DFT results

magnesium tin nitride (space group Pna2₁), (100) surface plane, 5.9-Å-thick slab
functional: MS1
remark: doubtful: it includes the strain energy of another functional's geometry
E_surf: 1.6 J m-2

Mg₃Y₄Bi (space group R-3m), (11-20) surface plane, 13.3-Å-thick slab
functional: HSE12s
remark: doubtful: it includes the strain energy of another functional's geometry
E_surf: 0.9 J m-2

Sr2ZnNAs (space group P21/m), (100) surface, 6.5 Å film
functional: DFT (PBEsol)
E_surf: 0.6 J m-2

W₅Mo₃ (space group P4/mmm), (110) surface plane, 11.1-Å-thick slab
functional: r2SCAN meta-GGA
E_surf: 3.4 J m-2

silver aluminum sulfide (space group Pna2₁), (010) surface plane, 15.7-Å-thick slab
functional: DFT (PBEsol)
E_surf: 0.5 J m-2

TaRu₅Si₄ (space group P4/mmm), (110) surface plane, 8.2-Å-thick slab
functional: SOGGA
remark: doubtful: it includes the strain energy of another functional's geometry
E_surf: 2.5 J m-2

NbPd (space group C2/m), (100) surface, 18.1 Å film
functional: PET-MAD-S 1.6 (machine-learned potential)
E_surf: 2.1 J m-2

SrMgZn (space group P-6m2), (11-20) surface plane, 9.6-Å-thick slab
functional: r2SCAN meta-GGA
E_surf: 0.7 J m-2

La2S3 (space group C2/m), (010) surface, 18.9 Å film
functional: r2SCAN+SOC
remark: doubtful: it includes the strain energy of another functional's geometry
E_surf: 0.4 J m-2

Hf₂Ni₂AlSb (space group I-42d), (010) surface plane, 10.5-Å-thick slab
functional: PET-OMat-S (machine-learned potential)
E_surf: 1.8 J m-2

Sc₄HfAl₂ (space group R-3m), (10-11) surface plane, 8.2-Å-thick slab
functional: DFT (PBEsol)
E_surf: 1.6 J m-2

MnBiO₄ (space group I4₁/amd), (110) surface plane, 5.1-Å-thick slab
functional: DFT (PBEsol)
E_surf: 0.4 J m-2